Calculated properties

Compound; Symmetry; Theory; E_f [eV/atom]
Gd3ScO6; Cmc21; r2SCAN; -3.71
KHf4Nb2N9; Cmcm; r2SCAN; -1.49
Cs(H2S)(SeH); P21/m; HSE06; -0.49
CsRh4Ge3; P4/mmm; PBEsol; -0.39
La2O2(O2); C2/m; r2SCAN; -3.14
Cs2Zr9Ru12Al5Sb2; P-4m2; r2SCAN; -0.71
In17RuMo2SbO36; P1; r2SCAN; -1.80
Mg3WO6; R3; r2SCAN; -2.76
CrRu11AlGe11; P3; r2SCAN; -0.29
CoNiBeSi; F-43m; BEEF-vdW; -0.48
FeGa; P6/mmm; r2SCAN; -0.12
Zr6Ga2C; P21/c; r2SCAN; -0.51
Ba5Ir6B6; I4/mmm; r2SCAN+rVV10; -0.50
Hf4ReOs3; Im-3m; r2SCAN; -0.68
W3Ga2Si4; I4/mmm; r2SCAN+rVV10; -0.17
Sc4NiAu3Pb4; I-42m; r2SCAN; -0.63